[HISS] O interstitial in amorphous In-Ga-Zn-O (In:Ga:Zn = 3:1:1), EF = E_CBM, μ = ½E(O2) (remark: a learned potential made the glass; not checked against measurements, and a related check on crystals missed): standard deviation over sites of the formation energy (charge 0) = 0.26 eV
[r²SCAN] interstitial O in amorphous In-Zn oxide (In:Zn = 2:1), Fermi level at the conduction band minimum, against ½O2 (remark: a learned potential made the glass; not checked against measurements, and a related check on crystals missed): standard deviation over sites of the formation energy (charge -2) = 0.28 eV
[DD-PBE0] N_O in amorphous In-Zn oxide (In:Zn = 1:2), n-type limit (EF at the CBM), references ½N2 and ½O2 (remark: a learned potential made the glass; not checked against measurements, and a related check on crystals missed): standard deviation over sites of the formation energy (charge +1) = 0.43 eV